HSE06 on r2SCAN+rVV10 geometries run on 2H-MoS2 (P63/mmc) with Hf on 4.17% of the Mo sites (7.7×10²⁰ cm⁻³), bulk layered crystal, periodic array of neutral dopants, at the undoped r2SCAN+rVV10 lattice, no spin-orbit coupling (remark: not checked against measurements) finished: calculated undoped band-gap energy Eg0 = 1.489 eV, calculated E_LUMO − E_HOMO of the doped cell over the sampled k-points = 0.320 eV
HSE06 on r2SCAN geometries run on substitutionally Zr-doped MgZnO2 (Pmc21, 12.5% of Zn sites, 2.6×10²¹ cm⁻³), ordered alloy, periodic array of neutral dopants, at the undoped r2SCAN lattice, no spin-orbit coupling (remark: not checked against measurements) finished: calculated undoped band-gap energy Eg0 = 3.845 eV
r²SCAN run on rutile GeO2 (P42/mnm) with Sn on 2.08% of the Ge sites (7.5×10²⁰ cm⁻³), periodic array of neutral dopants, at the undoped r2SCAN lattice, no spin-orbit coupling (remark: not checked against measurements) finished: calculated undoped band-gap energy Eg0 = 2.453 eV, calculated E_LUMO − E_HOMO of the doped cell over the sampled k-points = 2.502 eV
r²SCAN run on substitutionally Zr-doped MgZnO2 (Pmc21, 6.25% of Mg sites, 1.3×10²¹ cm⁻³), ordered alloy, periodic array of neutral dopants, at the undoped r2SCAN lattice, no spin-orbit coupling (remark: not checked against measurements) finished: calculated undoped band-gap energy Eg0 = 2.658 eV
HSE06 on r2SCAN geometries run on Zn-substituted cubic BN (F-43m) ([Zn] = 1.3×10²¹ cm⁻³, 1.56% of B sites), periodic array of neutral dopants, at the undoped r2SCAN lattice, no spin-orbit coupling (remark: not checked against measurements) finished: calculated undoped band-gap energy Eg0 = 5.786 eV
r²SCAN run on substitutionally Sb-doped MgZnO2 (Pmc21, 12.5% of Mg sites, 2.6×10²¹ cm⁻³), ordered alloy, periodic array of neutral dopants, at the undoped r2SCAN lattice, site symmetry m, no spin-orbit coupling (remark: not checked against measurements) finished: calculated undoped band-gap energy Eg0 = 2.657 eV
r²SCAN run on substitutionally Al-doped MgZnO2 (Pmc21, 6.25% of Mg sites, 1.3×10²¹ cm⁻³), ordered alloy, periodic array of neutral dopants, at the undoped r2SCAN lattice, no spin-orbit coupling (remark: not checked against measurements) finished: calculated undoped band-gap energy Eg0 = 2.658 eV